r2SCAN meta-GGA run on substitutional S on Ti sites at the (113) twin boundary of C54-TiSi2, substituting on the most compressed Ti site, one solute atom per 0.72 nm², with a the shortest axis and c the longest (remark: not checked against measurements; the solute relaxes over 1 Å off that site) finished: segregation energy from a substitutional site in bulk TiSi2 (negative if bound) = -0.54 eV
r2SCAN meta-GGA run on P substituting for Ti at the coincidence interface of C54 TiSi2(001) with Si-terminated 3C-SiC(111), one solute atom per 0.59 nm², matched at 3:7 surface cells, rotated by 10.7°, SiC strained by 1.6% and 1%, with a the shortest axis and c the longest (remark: not checked against measurements; an idealized interface, with no sites tried inside the SiC; the two sides sheared, so it depends on the coverage; the solute relaxes over 1 Å off that site) finished: segregation energy from a substitutional site in bulk TiSi2 (negative if bound) (most stable site) = -2.91 eV
r2SCAN meta-GGA run on Ti substituting for Si at the coincidence interface of C54 TiSi2(001) with Ta-terminated WC-type TaN(0001), substituting for Si 1.2 Å from the interface plane, one antisite atom per 1.38 nm², matched at 7:19 surface cells, rotated by 4.2°, TaN strained by -1.2% and -1.8%, with a the shortest axis and c the longest (remark: not checked against measurements; an idealized interface, with no sites tried inside the TaN; the host has moments that may be an artifact) finished: segregation energy from a substitutional site in bulk TiSi2 (negative if bound) = -0.73 eV
r2SCAN meta-GGA run on Si substituting for Ti at the metastable form of the coincidence interface of C54 TiSi2(001) with N-terminated wurtzite AlN(000-1), one antisite atom per 0.79 nm², matched at 4:9 surface cells, rotated by 0.1°, AlN strained by 2.5% and 1.9%, with a the shortest axis and c the longest (remark: not checked against measurements; an idealized interface, with no sites tried inside the AlN; the clean interface may be only metastable; the antisite atom relaxes over 1 Å off that site) finished: segregation energy from a substitutional site in bulk TiSi2 (negative if bound) (most stable site) = -3.41 eV
r²SCAN+rVV10 run on B substituting for Si at the coincidence interface of C54 TiSi2(001) with two sheets of graphene, substituting for Si 2.4 Å from the interface plane, one solute atom per 0.59 nm², matched at 1:4 surface cells, rotated by 0.1°, graphene strained by -2.8% and -3.4%, with a the shortest axis and c the longest (remark: not checked against measurements; an idealized interface, with no sites tried inside the graphene; the solute relaxes over 1 Å off that site) finished: segregation energy from a substitutional site in bulk TiSi2 (negative if bound) = -0.94 eV
r2SCAN meta-GGA run on S substituting for Si at the coincidence interface of C54 TiSi2(001) with Ti-terminated TiN(111), substituting for Si 1.1 Å from the interface plane, one solute atom per 1.38 nm², matched at 7:19 surface cells, rotated by 4.2°, TiN strained by -3.1% and -3.6%, with a the shortest axis and c the longest (remark: not checked against measurements; an idealized interface, with no sites tried inside the TiN; may not be fully relaxed; the host has moments that may be an artifact; the interface was relaxed in a higher electronic state) finished: segregation energy from a substitutional site in bulk TiSi2 (negative if bound) = -0.51 eV
r2SCAN meta-GGA run on Sb substituting for Si at the coincidence interface of C54 TiSi2(001) with Ru(0001), one solute atom per 0.79 nm², matched at 1:3 surface cells, rotated by 29.9°, Ru strained by 2% and 1.4%, with a the shortest axis and c the longest (remark: not checked against measurements; an idealized interface, with no sites tried inside the Ru) finished: segregation energy from a substitutional site in bulk TiSi2 (negative if bound) (most stable site) = -0.08 eV